Computed values

## uncovered Ru(0001) compared with a SiOCH surrogate, methylated amorphous SiO2 carrying 2.8 Si-bound CH3 and 1.4 OH per nm², initial uptake of tricarbonyl(trimethylenemethane)ruthenium after the inhibitor benzotriazole (100 Pa; a full layer wherever it stays), at 10 Pa precursor
transition-state theory on rev-vdW-DF2//r2SCAN+rVV10 (no better than guessing on published processes) results
remark: this method missed its lab check on sticking probabilities; first steps on ideal surfaces, not a film's selectivity; one patch of a glass that a learned potential made; the limits are for a further step that takes 1 s or no time; the slab may have a lower form; this approach missed its lab check on selectivity; uptake on Ru(0001) is rough; uptake on SiOCH may be too low
log10 uptake-rate ratio, Ru(0001) over SiOCH, at 250 °C (lower bound): 9.9
log10 uptake-rate ratio, Ru(0001) over SiOCH, at 350 °C (lower bound): 8.2
upper limit of log10(R_Ru(0001)/R_SiOCH) for uptake at 250 °C: 12.2
upper limit of log10(R_Ru(0001)/R_SiOCH) for uptake at 350 °C: 12.3